Calculated properties

DFT (PBEsol) predicts that F₂I₂Rb₂Zn in I4/mmm, no. 139 has a B_0 of 17 GPa.
MACE-MPA-0 (machine-learned potential) gives MoMnIr2 in P4/mmm a B_0 of 255 GPa.
MACE-MPA-0 (machine-learned potential) gives ordered Ge₀.₇₅Sn₀.₂₅Se₀.₂₅Te₀.₇₅ in R3m, no. 160 a B_0 of 31 GPa.
PET-OMat-S+D3(BJ) (machine-learned potential) predicts that BiGeI₆K in P312, no. 149 has a B_0 of 14 GPa.
PET-OMat-S+D3(BJ) (machine-learned potential) gives HfPtSe₆Sn in R3, no. 146 (remark: doubtful: it relaxed to a cell whose proportions differ from the given one's by over 8%) a B_0 of 41 GPa.
DFT (PBEsol) gives O₆SnSr₂Zr in C2/m, no. 12 a B_0 of 158 GPa.
PET-OMat-S (machine-learned potential) gives ordered Mg₁.₅Hg₀.₅Au in P4/mmm, no. 123 (with the lattice vectors of Mg₃IrAu₂) a B_0 of 115 GPa.
PET-OMAD-S (machine-learned potential) gives YCu2Si in Cmcm a B_0 of 105 GPa.